Hf3Ni3Sb4 (space group I-43d)
functional: r2SCAN+rVV10
bulk modulus: 139 GPa

triclinic PbLa7GaAl7O24 (space group P1), (-111)-oriented surface
functional: DFT-r2SCAN
remark: may be polar
surface energy: 1.57 J/m2

rhombohedral NiSiTe (space group R-3m)
functional: DFT-r2SCAN
density: 6.34 g/cm³
energy above competing phases: 64 meV/atom
cohesive energy: 4.12 eV/atom
states at Fermi level: 0.52 per eV per atom

hexagonal Ag4Cd2Al3 (space group P6_3/mmc)
functional: DFT-r2SCAN
net magnetic moment: 0.00 μB/atom

BaCa3N2F2 (space group P2/c)
functional: DFT-HSE06
theoretical least direct gap: 3.04 eV
theoretical band gap with spin-orbit coupling: 2.89 eV
density: 3.88 g/cm³
energy above competing phases: 37 meV/atom

triclinic KBa3Ga5Se10Cl2 (space group P1)
functional: G0W0 with spin-orbit coupling
theoretical band gap: 3.88 eV

tetragonal Sb2SiSe4 (space group P4_2/m)
functional: r2SCAN+rVV10
density: 3.92 g/cm³
energy above competing phases: 74 meV/atom
cohesive energy: 3.31 eV/atom

tetragonal Ti2MoCu (space group P4/mmm)
functional: DFT-r2SCAN
formation energy: -0.13 eV/atom

rhombohedral DyAg3Te3 (space group R-3), (10-11)-oriented surface
functional: HSE06, as a correction to r2SCAN+rVV10
remark: a learned potential puts a cut that couldn't be used 0.06 J/m² lower; 4f levels left out
ionisation energy by HSE06: 5.22 eV
electron affinity by HSE06: 3.48 eV

Ba2Zr2TiO8 (space group Cm)
functional: DFT-HSE06
theoretical band gap: 4.17 eV

trigonal Sc4Ta2C5 (space group P-3m1)
functional: DFT-r2SCAN
remark: the magnetic order is undecided
net magnetic moment: 0.03 μB/atom

monoclinic La23TcO24(O2)12 (space group Pm)
functional: DFT-r2SCAN
formation energy: -3.02 eV/atom

tetragonal Ta2VBi (space group P4/nmm)
functional: a learned potential, on a structure that the potential relaxed and DFT didn't
volume by a learned potential, on a structure that it relaxed and DFT didn't: 20.04 Å³ per atom
formation energy by a learned potential, on a structure that it relaxed and DFT didn't: 0.090 eV per atom
energy above rivals by a learned potential, on a structure that it relaxed and DFT didn't: 129 meV per atom

cubic Ca3CdF8 (space group Pm-3m), (111)-oriented surface
functional: DFT-r2SCAN
ionization energy: 8.35 eV

monoclinic Sn2Nb2O7 (space group C2/m)
functional: DFT-HSE06
theoretical least direct gap: 3.06 eV
density: 5.57 g/cm³
energy above competing phases: 98 meV/atom

rhombohedral Pt7GaO15F (space group R3), (10-11)-oriented surface
functional: DFT-r2SCAN
surface energy: 1.37 J/m2

monoclinic ScTiCo2Si2 (space group P2_1/m)
functional: DFT-r2SCAN
net magnetic moment: 0.01 μB/atom

Ni2ZrSb (space group P63/mmc), elements: metals
functional: DFT-r2SCAN
remark: another defect is cheaper
energy of the cheapest swap of two unlike atoms: 3.02 eV

triclinic Cu5O5N (space group P-1)
functional: r2SCAN+U+rVV10
Young's modulus: 61 GPa

RaB2O4 (space group C2/m), (001) surface
functional: r2SCAN+rVV10
ionization energy: 5.28 eV

triclinic Cd2FeRu(P2O7)2 (space group P-1)
functional: r2SCAN+D4
density: 4.70 g/cm³
energy above competing phases: 89 meV/atom

monoclinic Sr6Sn2O (space group P2_1/c)
functional: the study of doping limits (r2SCAN, against HSE06's band edges)
p-type doping limit above the valence-band top: -0.24 eV

orthorhombic Pb3SnTe4 (space group Pmm2)
functional: HSE06 with spin-orbit coupling
narrowing of HSE06's band gap by spin-orbit coupling: 0.68 eV

Y3Ru4Si4 (space group I4/mmm)
functional: DFT-r2SCAN
density: 6.59 g/cm³
energy above competing phases: 4 meV/atom
cohesive energy: 6.03 eV/atom
states at Fermi level: 0.49 per eV per atom